Computed values

Compound & Symmetry & Case & Theory & Result \\
\hline
double perovskite La2ZnPtO6 & - & - & DFT-r2SCAN & hole polaron coupling constant α 3.0; electron polaron coupling constant α 2.3 \\
TlRe3Se4Cl2 & P-1, triclinic & at 300 K & r2SCAN+rVV10 & 100 × F_cubic/F_harmonic at classical thermal displacements 12; % of heat-carrying phonon scattering from 4ph processes 22; wave-like tunneling share of κL in percent 17 \\